First-principles data

When O-site As in monoclinic ZrO₂ (q = -1, 3-fold coordinated O site, host O–Zr bond lengths 2.05–2.16 Å) is calculated with r2SCAN meta-GGA, the Bader charge of Zr (mean over 2 atoms 2.5 Å from the defect's centre) is 2.43 e, the Bader charge of Zr (one atom 2.7 Å from the defect's centre) is 2.50 e, the Bader charge of O (one atom 2.7 Å from the defect's centre) is -1.30 e, the Bader charge of O (one atom 2.8 Å from the defect's centre, the lower in value of 2 sorts there) is -1.36 e, the Bader charge of O (one atom 2.8 Å from the defect's centre, the higher in value of 2 sorts there) is -1.30 e and the Bader charge of Zr (one atom 2.8 Å from the defect's centre) is 2.59 e.